1. barium tin oxide BaSn2O3 in C2/c: r2SCAN hole mass (at 7° from c) 0.32 m_e, hole mass (along b) 2.1 m_e, hole mass (at 7° from the normal to the bc plane) 2.7 m_e
2. PdK3HS2O6Cl2 in Cmc21: r2SCAN hole mass (along c) 6.0 m_e
3. SnReO4Cl in Pmn21: r2SCAN+rVV10 hole mass (along a) 5.4 m_e, hole mass (along b) 8.8 m_e, hole mass (along c) 14 m_e
4. calcite-type scandium borate in R-3c: r2SCAN hole mass (in the ab plane) 2.2 m_e, hole mass (along c) 4.9 m_e
5. RbGeNbS5 in P-1: r2SCAN+rVV10 hole mass (at 15° from a) 1.4 m_e, hole mass (at 25° from [1−10]) 2.1 m_e, hole mass (at 12° from the normal to the ab plane) 4.4 m_e
6. cesium calcium hydride Cs3Ca2H7 in I4/mmm: r2SCAN hole mass (in the ab plane) 1.1 m_e, hole mass (along c) 21 m_e
7. PuTeCl in P21/m: r2SCAN+rVV10 hole mass (along a) 0.98 m_e, hole mass (along b) 1.4 m_e
8. K3CeDy3S8 in R-3m: r2SCAN+rVV10 hole mass (in the ab plane) 0.94 m_e, hole mass (along c) 12 m_e
9. bismuth nickel uranium oxide BiNiUO6 in P-3: r2SCAN+U hole mass (in the ab plane) 1.9 m_e
10. AlGaTeO6 in P42nm: r2SCAN hole mass (in the ab plane) 1.3 m_e, hole mass (along c) 1.9 m_e
11. MnSbSe2Cl in C2/m: r2SCAN+rVV10 hole mass (along b) 1.7 m_e, hole mass (normal to the bc plane) 1.7 m_e, hole mass (along c) 9.9 m_e
12. LiCrCO7S in P21: r2SCAN+U hole mass (along b) 4.2 m_e, hole mass (at 3° from a) 42 m_e